Computed values

Mo3Cr4 intermetallic (I4/mmm), (110) slab, 4.2 Å film / DFT (PBEsol) / D(E) averaged from about 0.2 eV below to about 0.2 eV above E_F: 1.265 states/eV per atom
chromium diphosphide (CrP2) (C2/m) / hybrid DFT (HSE06) / D(E) averaged from about 0.2 eV below to about 0.2 eV above E_F: 0.102 states/eV per atom
Co4PtNi4 intermetallic (I4/mmm), (110) slab, 21.2 Å film / DFT (PBEsol) / D(E) averaged from about 0.2 eV below to about 0.2 eV above E_F: 1.048 states/eV per atom / near-E_F spin polarization: -64.72 % / highest spin moment of any atom: 1.944 Bohr magnetons
RuCoCu2Al6 intermetallic (P3m1), (11-20) slab, 4.1 Å film / hybrid DFT (HSE06) / D(E) averaged from about 0.2 eV below to about 0.2 eV above E_F: 0.514 states/eV per atom
ScCo6Ge4Si2(10-11) surface (P6/mmm), 11.2 Å film / vdW-DF3-opt2 / D(E) averaged from about 0.2 eV below to about 0.2 eV above E_F: 0.664 states/eV per atom
barium gold germanide BaAuGe2 (Cmcm) / TM / D(E) averaged from about 0.2 eV below to about 0.2 eV above E_F: 0.433 states/eV per atom
tungsten indium oxide WInO4 (P21/c), (010) slab, 7.2 Å film / DFT (PBEsol) / D(E) averaged from about 0.2 eV below to about 0.2 eV above E_F: 0.355 states/eV per atom
HfNb11 intermetallic (Cmmm), (010) slab, 7.0 Å film / r²SCAN+SOC / D(E) averaged from about 0.2 eV below to about 0.2 eV above E_F: 1.298 states/eV per atom
La2ScGe2 (P4/mbm) / DFT (LDA) / D(E) averaged from about 0.2 eV below to about 0.2 eV above E_F: 0.854 states/eV per atom
Au2Cu intermetallic (I4/mmm), (001) slab, 22.9 Å film / HSEsol+SOC (remark: doubtful) / D(E) averaged from about 0.2 eV below to about 0.2 eV above E_F: 0.245 states/eV per atom
La5Se4S (I4/mmm) / HISS / D(E) averaged from about 0.2 eV below to about 0.2 eV above E_F: 0.450 states/eV per atom
HfAg intermetallic (P4/nmm), (001) slab, 13.1 Å film / hybrid DFT (HSE06) / D(E) averaged from about 0.2 eV below to about 0.2 eV above E_F: 0.619 states/eV per atom
C40 tantalum digermanide(0001) surface, 9.0 Å film / DFT (r2SCAN) / D(E) averaged from about 0.2 eV below to about 0.2 eV above E_F: 0.504 states/eV per atom
Ca2ZnGa6 intermetallic (C2/m), (110) slab, 10.1 Å film / hybrid DFT (HSE06) / D(E) averaged from about 0.2 eV below to about 0.2 eV above E_F: 0.290 states/eV per atom
Ti2RuCoSi2 (Pmn21), (100) surface, 3.8 Å film / BEEF-vdW / D(E) averaged from about 0.2 eV below to about 0.2 eV above E_F: 0.844 states/eV per atom
La2SbSe(11-20) surface (R-3m), 11.1 Å film / hybrid DFT (HSE06) / D(E) averaged from about 0.2 eV below to about 0.2 eV above E_F: 0.432 states/eV per atom
niobium silicide NbSi (P213), (001) slab, 5.0 Å film / HSE12s+SOC / D(E) averaged from about 0.2 eV below to about 0.2 eV above E_F: 0.533 states/eV per atom
Au6Ag2Ge (Cmmm), (010) surface, 14.1 Å film / DFT (r2SCAN) / D(E) averaged from about 0.2 eV below to about 0.2 eV above E_F: 0.342 states/eV per atom
hafnium aluminum boride Hf2AlB6, (10-10) thin film, about 9 Å thick ({11-20} on the underlying hexagonal axes) / WC+SOC / D(E) averaged from about 0.2 eV below to about 0.2 eV above E_F: 0.368 states/eV per atom
CrNi5Zn4 intermetallic (P4/mmm), (110) slab, 3.6 Å film / DFT (PBEsol) / D(E) averaged from about 0.2 eV below to about 0.2 eV above E_F: 0.911 states/eV per atom
Au9Sn intermetallic (C2/m) / DFT (r2SCAN) / D(E) averaged from about 0.2 eV below to about 0.2 eV above E_F: 0.288 states/eV per atom
zirconium tantalum tungsten carbide ZrTaW2C4 (P21/m), (010) slab, 7.8 Å film / HSE12s / D(E) averaged from about 0.2 eV below to about 0.2 eV above E_F: 0.308 states/eV per atom
calcium platinum phosphide Ca2PtP (Amm2), (010) slab, 8.6 Å film / r²SCAN+SOC / D(E) averaged from about 0.2 eV below to about 0.2 eV above E_F: 0.461 states/eV per atom
hafnium titanium carbide Hf2TiC2 (C2/m), (100) slab, 9.5 Å film / DFT (PBEsol) / D(E) averaged from about 0.2 eV below to about 0.2 eV above E_F: 0.634 states/eV per atom
Ba2Sr7 intermetallic (P-3m1), (0001) slab, 12.3 Å film / DFT (r2SCAN) (remark: doubtful) / D(E) averaged from about 0.2 eV below to about 0.2 eV above E_F: 1.485 states/eV per atom
VW intermetallic (Imma), (001) slab, 4.3 Å film / DFT (PBEsol) / D(E) averaged from about 0.2 eV below to about 0.2 eV above E_F: 1.477 states/eV per atom
Ca2Pd2Cu intermetallic (Fdd2), (100) slab, 7.2 Å film / DFT (PBEsol) / D(E) averaged from about 0.2 eV below to about 0.2 eV above E_F: 0.424 states/eV per atom
Au8Ag3 intermetallic, (100) thin film, about 13 Å thick ({510} on the underlying cubic axes), with Hg for the outermost Au / WC / D(E) averaged from about 0.2 eV below to about 0.2 eV above E_F: 0.256 states/eV per atom
MoAl intermetallic (P4/nmm), (100) slab, 6.4 Å film / hybrid DFT (HSE06) / D(E) averaged from about 0.2 eV below to about 0.2 eV above E_F: 0.599 states/eV per atom
cobalt platinum nickel silicide CoPtNiSi3 (R3m), (11-20) slab, 3.7 Å film / DFT (PBEsol) (remark: doubtful: the cells may differ in a second way, such as a distortion that only some of them made, so their differences needn't come from the stated change) / D(E) averaged from about 0.2 eV below to about 0.2 eV above E_F: 0.706 states/eV per atom
Sr2MgZn intermetallic (P4/mmm) / DFT (r2SCAN) / D(E) averaged from about 0.2 eV below to about 0.2 eV above E_F: 0.754 states/eV per atom / average v_F: 4.556 10⁵ m/s
TaWS3Se (Pm), sheet, 2 layers / HSE12+SOC / D(E) averaged from about 0.2 eV below to about 0.2 eV above E_F: 0.231 states/eV per atom